{"formula": "methylated amorphous SiO2 (a model of SiOCH), with 2.8 Si-CH3 and 1.4 OH per nm²", "case": "reaction O-H* + Ru(chd)(CO)3 → O-Ru(CO)3(chd·H)* (Ru(chd)(CO)3 = tricarbonyl(1,3-cyclohexadiene)ruthenium) at a full inhibitor layer of acetic acid (bound by AcOH + OH* → C2H3O2* + H2O; 0.7 per nm²), 1.45 nm² cell", "xc": "optB88-vdW//r2SCAN+rVV10", "remark": "not checked against measurements; one patch of a glass that a learned potential made; the slab may have a lower form", "reaction energy to the adsorbed products, relative to the separated reactants [eV]": 1.63}
{"formula": "reaction Ti(N(CH3)2)2* → Ti(CH3NCH2)(N(CH3)2)* + H* on Si/Ti-terminated C54-TiSi2(131) (axes a < b < c)", "xc": "rev-vdW-DF2", "dTS(C-H), breaking bond [Å]": 1.77, "rigid-slab imaginary frequency at the first-order saddle point, given as a positive number [cm⁻¹]": 170, "net atomic Bader charges summed over the adsorbate in the transition state [e]": -0.21, "zero-point energy correction to the forward activation energy [eV]": -0.13}
{"formula": "clean Cu(110)", "case": "reaction SiMe3(NMe2) → SiMe3* + NMe2* (dissociative adsorption), 1.08 nm² simulation cell", "xc": "r2SCAN+rVV10", "remark": "not checked against measurements", "E_ads of the unreacted molecule (negative = bound) [eV]": -1.29, "reaction energy relative to the separated reactants [eV]": -1.12}
{"formula": "polar orthorhombic (Pca21) ZrO2 with Lu on 6.25% of the cation sites and compensating vacancies on 1.56% of the O sites", "case": "(001) film at 0% biaxial strain, one quasi-random Zr30Lu2O63 cell", "xc": "LDA", "remark": "not checked against measurements", "unit-cell edge length a [Å]": 5.215, "b-axis length [Å]": 5.026, "unit-cell edge c [Å]": 5.054}
{"formula": "isolated Mn atom on substrate-free 1T-PtS2 single layer with a cross-layer S vacancy pair on nearest-neighbour top and bottom sites", "case": "as-landed position, N_sheet = 46 with PBC", "xc": "r2SCAN+rVV10", "HOMO energy relative to the vacuum level on the atom's side [eV]": -5.87, "lowest unoccupied level relative to vacuum on the atom side [eV]": -4.93}
{"formula": "LuAgSi (lutetium silver silicide)", "sg": "P-62m, #189", "case": "DFT-r2SCAN optimised crystal structure", "xc": "LAK + Boltzmann transport with a constant mean free path", "remark": "not checked against measurements", "[ρ(B) − ρ(0)]/ρ(0) (orbital, B ⊥ J, mean of three axes, Bλ = 100 T nm) [%]": 2.9, "[ρ(B) − ρ(0)]/ρ(0) (orbital, B ⊥ J, mean of three axes, Bλ = 1000 T nm) [%]": 100, "longitudinal orbital magnetoresistance Δρ/ρ at Bℓ = 100 T nm, averaged over three axes [%]": 0.80, "longitudinal orbital magnetoresistance Δρ/ρ at Bℓ = 1000 T nm, averaged over three axes [%]": 16}
{"formula": "amorphous In-Ga-Zn-O (In:Ga:Zn = 1:1:2)", "case": "Zn atom (bonded to 4 O; 2.97 Å from the defect) at interstitial H (charge -1; as H on metal; nearest metals Ga at 1.6 Å, Zn at 2.1 Å, Zn at 3.0 Å, In at 3.2 Å and Zn at 3.3 Å)", "xc": "HSE06 on r2SCAN geometries", "remark": "such values missed their lab check; a learned potential made the glass; usually not the lowest form at this charge; includes a lasting rearrangement of the glass", "electric quadrupole interaction constant C_Q(⁶⁷Zn) [MHz]": -17.4}
{"formula": "originally adsorbate-free amorphous InGaZnO4 following an uptake of 3.4 HBr per nm²", "case": "removal of one surface atom as GaBr3(g), in-plane supercell area: 1.16 nm2", "xc": "HSE06//r2SCAN+rVV10", "remark": "not checked against measurements; a rebuilt layer, which a real surface needn't reach; an upper bound; one patch of a glass that a learned potential made", "removal energy at the easiest site found, with any ligands taken from the surface [eV]": 4.71}
{"formula": "AlSb", "sg": "F-43m", "case": "coherent twin boundary on (111), a rotation twin, with 2×10²⁰ free holes per cm³", "xc": "LDA on r2SCAN geometries", "remark": "not checked against measurements", "fault energy per unit area [mJ/m²]": 9.2}
{"formula": "H_i defect in amorphous In-Ga-Zn oxide, cation ratio In:Ga:Zn = 1:4:1", "case": "total charge -1, r(H–Zn) = 1.67 Å, r(H–In) = 1.82 Å, r(H···O) = 2.44 Å to the nearest O", "xc": "r2SCAN", "remark": "a learned potential made the glass; this method's wavenumbers just missed their lab check", "highest harmonic vibrational frequency of H [cm⁻¹]": 1815, "Bader net charge on hydrogen [e]": -0.44}
{"formula": "reaction Sc(acac)3(g) + 3 [Al(N(CH3)2)3]2(g) → Al3Sc(s) + 3 Al(N(CH3)2)2(acac)(g) + 12 CH3NCH2(g) + 6 H2(g)", "case": "acac: acetylacetonate", "xc": "r2SCAN+rVV10//rev-vdW-DF2", "remark": "this method missed its lab check, putting depositions too far uphill", "ΔE_elec of reaction [eV]": 23.73, "reaction free energy ΔG(T = 200 °C, pi = 1 bar for each gas) [eV]": 8.44, "reaction free energy ΔG(T = 300 °C, pi = 1 bar for each gas) [eV]": 5.74, "reaction free energy ΔG(T = 400 °C, pi = 1 bar for each gas) [eV]": 3.04}
{"formula": "wurtzite AlN with 8.33% Ca and 8.33% Si on the cation sublattice", "case": "(0001) film, εxx = εyy = -2%, single SQS cell (Al40Ca4Si4N48), single ferroelectric domain", "xc": "PBEsol", "remark": "not checked against measurements", "piezoelectric tensor element e33 [C m⁻²]": 1.20, "piezoelectric tensor element e31 [C m⁻²]": -0.65, "piezoelectric tensor element e15 [C m⁻²]": -0.55, "clamped-film piezoelectric coefficient e31,f [C m⁻²]": -1.03}
{"formula": "beta-Si3N4", "case": "P atom occupying a Si lattice site (PSi), M_tot = 1 μ_B at q = 0, M_tot = 0 μ_B at q = -1, metastable state at q = 0", "xc": "HSE06", "remark": "one charge is never the lowest (negative U); it has rearranged away from the named sites", "configuration coordinate displacement ΔQ for the 0/-1 transition [amu^½ Å]": 8.27, "largest single-atom relaxation between charge states 0 and -1 [Å]": 1.37}
{"formula": "the gas-phase reaction MgCp(hmds) → MgCp + hmds", "case": "hmds: bis(trimethylsilyl)amido", "xc": "ωB97M(2)//PBE0-D3(BJ)", "remark": "not checked against measurements", "bond dissociation enthalpy at 298 K [kJ mol⁻¹]": 394.3}
{"formula": "vapor-phase conversion of RhH(CO)4 and SiH2Cl2 into RhCl(CO)4 and SiH3Cl by exchange of ligands", "xc": "ωB97X-D3(BJ)", "ΔS‡ (298 K, 1 bar, singlet path, vs. separated reactants) [J/(mol K)]": -158.3, "ΔZPVE from the separated reactants to the singlet TS [kJ mol⁻¹]": 2.9}
{"formula": "the Σ21 (4-21)[11-2] symmetric tilt grain boundary in fcc Rh", "xc": "PBEsol + Landauer transport", "remark": "the same calculation in r2SCAN missed its lab check", "specific resistance [fΩ m²]": 0.327, "1 − T̄ (T̄ = mean electron transmission probability) [%]": 43.3, "area-normalised Landauer conductance, G/A [×10¹⁵ S/m²]": 1.323}
{"formula": "N-doped Ge (Fd-3m, 8.1×10²⁰ cm⁻³, 1.85 at.% substitutional N)", "case": "neutral dopants in a periodic supercell, undoped r2SCAN lattice parameters, without SOC, CBM taken at L", "xc": "TASK on r2SCAN geometries", "remark": "not checked against measurements; the conduction band edge is ill-defined", "dopant-induced shift of the lowest CBM sublevel [eV]": -0.843, "Bloch spectral weight of the lowest-lying level of the split CB edge [%]": 28, "doping-induced shift of the second-lowest level of the split conduction band edge [eV]": 0.216, "spectral weight (split conduction band edge, 2nd-lowest level) [%]": 69}
{"formula": "B4C", "sg": "Cm, #8", "case": "Mo interstitial (Mo_i)", "xc": "DD-RSH-CAM", "remark": "a lower state may be missing; this method missed its lab check on levels", "PL FWHM (300 K, electron capture, initial charge +1) [eV]": 0.28}
{"formula": "HfN (hafnium nitride)", "sg": "Fm-3m, #225", "case": "bound F–vacancy pair, with the vacancy on the N site,, fluorine with 6 Hf in its first coordination shell", "xc": "r2SCAN", "shortest F-Hf interatomic distance [Å]": 2.43, "distance from F to the nearest ideal N lattice site (vacant) [Å]": 0.00}
{"formula": "Ir", "sg": "Fm-3m, #225", "case": "Ir vacancy pair", "xc": "RPBE", "remark": "the same calculation in r2SCAN missed its lab check on diffusion in compounds, but not in pure metals", "defect formation energy, ΔEf [eV]": 3.07}
{"formula": "bare Pnma-NiSi(010) (shortest cell edge along b)", "case": "surface Si atom (bonded to Si and 3 Ni, and to 2 O of the adsorbate; 0.6 Å above the adsorbate-free surface's top heavy atom) beside reacted RuO4 (split into O3Ru (on Ni and Si) and O (on Si)), adsorption density 0.89 nm⁻²", "xc": "r2SCAN ΔSCF on r2SCAN+rVV10 geometries", "remark": "its lab check passed, but had no case like this; the thin slab distorts; the surface is metastable, as it has a lower form; other products may be lower", "Si 2p3/2 XPS peak position on a Fermi-referenced binding-energy scale calibrated with one measured line [eV]": 100.80, "Si 2p3/2 relative binding energy (substrate line set to zero) [eV]": 1.23, "initial-state component of the Si 2p3/2 binding energy shift with respect to the substrate line [eV]": 0.77, "relaxation contribution to the Si 2p3/2 chemical shift with respect to the substrate peak [eV]": 0.46}
{"formula": "the aqueous cleavage of the Si-O bond of Si(OH)F2-OSiH3 (a cluster model of SiO2) by water (helped by HF)", "case": "3 further explicit waters, etchant at 1 mol/L, an alternative to the lowest path found, associative path", "xc": "r2SCAN-D4/SMD//B3LYP-D4", "remark": "this method missed its lab check", "free energy of activation ΔG_act (25 °C, max. rise from reactants or any prior minimum) [kJ mol⁻¹]": 48.7}
{"formula": "m-ZrO2(-111) hydroxylated with 4.5 bridging OH nm⁻²", "case": "reaction [C4H8O]H* + MoO2Cl2 → [C4H8O]MoO2Cl* + HCl at a full inhibitor layer of butanal (bound by butanal + H* → C4H9O*; 3.0 per nm²), 10 Pa gas pressure, 1.33 nm² cell", "xc": "transition-state theory on r2SCAN+rVV10", "remark": "not checked against measurements; with estimated vibrations", "Arrhenius activation energy for reaction from the adsorbed state (400 °C) [eV]": 0.29, "log10 of the pre-exponential factor for the reaction from the adsorbed state in s⁻¹ at 400 °C": 13.2, "base-10 logarithm of the unimolecular rate constant from the adsorbed state in s⁻¹ at 400 °C": 11.1, "lg(k_rev/s⁻¹), T = 400 °C": 9.0, "log10 of the reaction probability at 400 °C": 0.0}
{"formula": "P21/c ZrO2 with 12.5% of the cations replaced by Gd and 12.5% by Nb", "case": "cell and ions relaxed to zero stress, single Zr24Gd4Nb4O64 SQS cell", "xc": "LDA", "remark": "not checked against measurements", "⟨ε∞⟩": 5.45}
{"formula": "free-standing (101) slab of tetragonal (P42/nmc) HfO2 with 6 cation layers", "case": "Miller indices referred to a 3.6 × 3.6 × 5.2 Å cell, clean surfaces, 2 Nd substituting for Hf and 1 O vacancy per 45 Å² cell, dopants in the central layers", "xc": "r2SCAN+rVV10", "remark": "not checked against measurements; includes the doped film's leaving its phase", "solution energy (taking up hexagonal Nd2O3 and giving off monoclinic HfO2) [eV per Nd]": -0.618, "absolute change on doping in the vacuum-level difference between the two faces [eV]": 0.46}
{"formula": "initially clean Al(110) after adsorption of 6.7 F atoms per nm²", "case": "in-plane supercell area: 0.90 nm2", "xc": "r2SCAN+rVV10", "remark": "a rebuilt layer, which a real surface needn't reach", "mean Bader charge of added F bonded to 2 Al [e]": -0.95, "mean F-Al bond distance for added F coordinated to 2 Al [Å]": 1.830}
{"formula": "dissociative electron attachment to gas-phase MoH2Cl yielding H⁻ and MoHCl", "xc": "CCSD(T)//ωB97X-D3(BJ)", "remark": "not checked against measurements", "thermochemical threshold Eth(0 K) [eV]": 1.73}
{"formula": "S⁺ fragment ion production via e⁻ + WSCl2 → WCl2 + S⁺ + 2e⁻ in the gas phase", "xc": "r2SCAN-D4//ωB97X-D3(BJ)", "remark": "not checked against measurements; a ground state's spin is unsure", "thermochemical threshold Eth(0 K) [eV]": 16.11}
{"formula": "Ruddlesden-Popper Ba3Ti2O7", "case": "(001) film at 0% biaxial strain, space group Fmm2, the ideal Ruddlesden-Popper cell's axes a ≤ b, single domain at 0 K and fixed strain", "xc": "PBEsol", "remark": "the same calculation in r2SCAN+rVV10 missed its lab check; functionals disagree on how polar it is; the cell is polar, so this may be a frozen ferroelectric's response", "mean static dielectric constant ε0": 57.5, "out-of-plane ε(0)": 28.7, "static dielectric constant along a": 71.9, "static permittivity εb": 71.9, "c-axis static κ": 28.7}
{"formula": "gas-phase reaction MoOI3 → MoI3 + O", "xc": "ωB97M-V//PBE0-D3(BJ)", "remark": "not checked against measurements", "heat of reaction, ΔH, at 298 K [kJ mol⁻¹]": 575.8}
{"formula": "intermediate species in the vapor-phase ligand exchange of RhCl3 with Al(CH3)3 producing Rh(CH3)Cl2 and Al(CH3)2Cl", "case": "singlet, both breaking and forming bonds present, off the reaction path", "xc": "ωB97X-D3(BJ)", "d(Al–Cl) for the bond formed by the reaction [Å]": 2.24, "Mayer bond order (MBO) of the Al–Cl bond created during the reaction": 0.59}
{"formula": "cubic InP", "sg": "F-43m, #216", "case": "P vacancy, defects of charge +3, ignoring scattering from mobile carriers", "xc": "HSE06 (partly with r2SCAN force constants) + T-matrix and Boltzmann transport", "remark": "the same calculation in r2SCAN missed its lab check on dopants that give free carriers; the defect's scattering is probably a little low; a lower structure may have been missed; this charge state may not be the stable one", "defect concentration for a 10% reduction in lattice thermal conductivity at 300 K [per cm³]": 5.7e+17, "defect concentration for a 50% reduction in lattice thermal conductivity at 300 K [per cm³]": 1.2e+19}